{"formula": "RbAgTmCl5", "sg": "#15", "xc": "r2SCAN+rVV10", "mean electron effective mass [m_e]": 0.54}